Computed values

compound & space group & system & method & result & expt. \\
\hline
CdAl2SnSb4 & I-4 & - & DFT-HSE06 & computed smallest direct band-gap energy Eg,dir 0.74 eV & - \\
SmPaO4 & P4/mmm & - & DFT-HSE06 & theoretical density 9.37 g/cm3; ΔE vs. competing phases 19 meV atom⁻¹ & - \\
LiLuF4 & I4_1/a & temperature: 300 & DFT-HSE06 & lattice part of the thermal conductivity parallel to c at room temperature (Boltzmann transport theory, HSE06 hybrid DFT) 5.45 W m⁻¹ K⁻¹ & thermal conductivity 6.3 W/(m K) (scheelite, single crystal, along c, undoped) \\
GaN & Pm-3n & (211) surface plane & DFT-r2SCAN & surface energy γ 1.30 J/m2 & - \\